Calculated properties

Formula; System; Method; Length of the forming Al–Br bond [Å]; Al–Br Mayer bond order (forming bond)
the transition state of the gas-phase ligand exchange SiBr4 + AlI3 → SiBr3I + AlBrI2; singlet path; ωB97X-D3(BJ); 2.41; 0.72